DFT results

compound  space group  theory  calculated VBM–CBM gap [eV]
Mg3Zn2O5  C2/m  DFT-PBE  2.72